DFT results

crystal  space group  theory  cohesive energy E$_{coh}$ from diffusion quantum Monte Carlo [eV/atom]  experimental value
β-B2O3  Cmc21  diffusion Monte Carlo on cohesion (with LDA's fixed nodes)  6.70  B2O3 (phase not stated): cohesive energy 6.467 eV per atom (heats of formation)
CaAl4Si2O10(OH)2  Cc  diffusion Monte Carlo on cohesion (with LDA's fixed nodes)  6.02  -
triclinic Si$_2$C$_2$H$_3$Cl$_5$  No. 2  diffusion Monte Carlo on cohesion (with LDA's fixed nodes)  4.07  -
tetragonal RbNa(OH)$_2$  No. 140  diffusion Monte Carlo on cohesion (with LDA's fixed nodes)  3.47  -
monoclinic ZnWO$_4$  -  diffusion Monte Carlo on cohesion (with LDA's fixed nodes)  5.39  -
triclinic Na$_2$H$_4$Te$_2$O$_7$  No. 2  diffusion Monte Carlo on cohesion (with LDA's fixed nodes)  3.57  -
rhombohedral CaMg$_3$(CO$_3$)$_4$  No. 155  diffusion Monte Carlo on cohesion (with LDA's fixed nodes)  5.76  -
orthorhombic PCl$_2$F  No. 62  diffusion Monte Carlo on cohesion (with LDA's fixed nodes)  3.04  -